Computed values

monoclinic IGZO in P2/m, monoclinic, point defect Zn_Ga, Ga and Zn ordered in rows, charge +1, spin 1, about Cs symmetry, nucleus: Ga with 5 O at 1.85 to 2.15 Å, 1.93 Å from the atom with the most spin, mean of 2 alike
functional: PBEsol on HSE06 geometries
remark: the isotropic part lacks core polarization
Fermi contact term for ⁶⁹Ga: -20.3 MHz
axial hyperfine coupling constant b of ⁶⁹Ga (with A∥ = a + 2b): 0.01 MHz

wurtzite GaN in P63mc, Ga on N's site, charge 0, spin 1, about C3v symmetry, nucleus: Ga with 4 N at 1.95 to 1.96 Å, 3.73 Å from the atom with the most spin, mean of 3 alike
functional: PBEsol on HSE06 geometries
remark: the isotropic part lacks core polarization
Fermi contact term for ⁶⁹Ga: -9.37 MHz
axial hyperfine coupling constant b of ⁶⁹Ga (with A∥ = a + 2b): 0.27 MHz

bare Ru(0001) surface, bis(ethylcyclopentadienyl)ruthenium adsorbed on a full inhibitor layer of methoxytrimethylsilane (bound by SiMe3(OMe) → SiC4H11O* + ½ H2; 2.5 per nm²), 1.57 nm² supercell
functional: transition-state theory on optB88-vdW//r2SCAN+rVV10
remark: not checked against measurements; with estimated vibrations
activation energy of non-dissociative desorption at 250 °C (Arrhenius): 0.74 eV
log10 of the molecular desorption rate constant in s⁻¹ at 150 °C: 9.4
log10 of the molecular desorption rate constant in s⁻¹ at 250 °C: 11.1
log10 of the molecular desorption rate constant in s⁻¹ at 350 °C: 12.2

gas-phase reaction PF3 + NH3 → PF2(NH2) + HF
functional: transition-state theory on CCSD(T)//PBE0-D3(BJ)
remark: not checked against measurements; the barrier from the reactants' complex may be much higher
log10 of the pseudo-first-order rate constant in s⁻¹ at 100 Pa of co-reactant and 200 °C: -10.9
log10 of the pseudo-first-order rate constant in s⁻¹ at 100 Pa of co-reactant and 300 °C: -8.5
log10 of the pseudo-first-order rate constant in s⁻¹ at 100 Pa of co-reactant and 400 °C: -6.8

aluminum nitride, point defect O_i, charge state q = 0
functional: PBEsol
nearest-neighbor O–N distance: 1.47 Å
k_stretch(O–N) for the nearest N: 20.9 eV/Å²
nearest-neighbor O–Al distance: 1.75 Å
k_stretch(O–Al) for the nearest Al: 16.5 eV/Å²
d(O–Al) for the 2nd closest Al atom: 1.84 Å
O–Al stretching force constant for the 2nd nearest Al atom: 9.6 eV/Å²

OH-terminated amorphous SiO2 (4.1 OH nm⁻²), tricarbonyl(2,3-dimethylbutadiene)ruthenium adsorbed on a full inhibitor layer of acetic acid (bound by AcOH + OH* → C2H3O2* + H2O; 3.4 per nm²), less one molecule per cell,, 1.45 nm² supercell
functional: transition-state theory on HSE06-D3(BJ)//r2SCAN+rVV10
remark: not checked against measurements; one patch of a glass that a learned potential made; the slab has a lower form; with estimated vibrations
activation energy of non-dissociative desorption at 250 °C (Arrhenius): 0.64 eV
log10 of the molecular desorption rate constant in s⁻¹ at 150 °C: 10.7
log10 of the molecular desorption rate constant in s⁻¹ at 250 °C: 12.2

amorphous In-Ga-Zn oxide (In:Ga:Zn = 1:3:6), O atom (neighbours Ga at 1.83 Å (which has 4 O), Zn at 1.95 Å (4 O), Zn at 1.95 Å (4 O)), defect-free, quenched sample 3, 1 eV broadening, energy scale calibrated to ZnO's measured peak
functional: LAK with a full core hole on r2SCAN geometries
remark: not checked against measurements; a learned potential made the glass
O K-edge XANES peak height (absolute cross section, peak 1 of 2): 1.05 Mb
σ_abs at O K-edge peak 2 of 2: 0.47 Mb

CH(ads) on (Ni,Si)-terminated NiSi(111) (Si precoverage = 13.0 atoms/nm²), surface cell area 1.16 nm²
functional: r2SCAN+rVV10//rev-vdW-DF2
remark: the same calculation in rev-vdW-DF2 missed its lab check on clean surfaces
formation energy relative to CH4(g) and H2(g): 1.14 eV
ΔΔE_ads vs. clean surface (positive = weaker binding): 0.19 eV

dissociative electron attachment to gas-phase MgCl(NCO) yielding Mg(NCO)⁻ + Cl
functional: r2SCAN-D4//ωB97X-D3(BJ)
remark: not checked against measurements
minimum energy thermochemically required for the reaction at 0 K: 3.25 eV

gas-phase reaction SiH2(NHtBu)2 → SiH2(NH2)(NHtBu) + Me2C=CH2
functional: ωB97M(2)//PBE0-D3(BJ)
remark: not checked against measurements
reaction enthalpy at 298 K: 65.8 kJ mol⁻¹

bare Pt(111) surface, one impact of a neutral 6.8 eV Xe atom, angle to normal: 30°, impact parameters: 1.11 Å and 1.77 Å (two top-layer Pt atoms), slab temperature: 0 K, depth origin: topmost host atom, positive downward
functional: r2SCAN molecular dynamics
remark: one trajectory, not a mean
change in potential energy ΔU at t = 1.3 fs: -0.05 eV
change in potential energy ΔU at t = 24 fs: -0.10 eV
change in potential energy ΔU at t = 44.4 fs: -0.10 eV
change in potential energy ΔU at t = 65 fs: 0.16 eV
change in potential energy ΔU at t = 86.3 fs: 1.13 eV
change in potential energy ΔU at t = 117.8 fs: 3.93 eV

clean (11-20) AlN, neutral Ga atom on Al's site, 1.07 nm² supercell
functional: HSE06-D3(BJ)//r2SCAN+rVV10
remark: its k-points omit Γ, so the gap may be too wide
calculated gap of the thin slab with its surface states (with Ga in the third atomic layer): 4.79 eV
highest occupied level of the slab (with Ga in the third atomic layer, relative to vacuum): -6.62 eV
lowest unoccupied level of the slab (with Ga in the third atomic layer, relative to vacuum): -1.83 eV
calculated gap of the thin slab with its surface states (with Ga in the fourth atomic layer): 4.75 eV
highest occupied level of the slab (with Ga in the fourth atomic layer, relative to vacuum): -6.59 eV
lowest unoccupied level of the slab (with Ga in the fourth atomic layer, relative to vacuum): -1.83 eV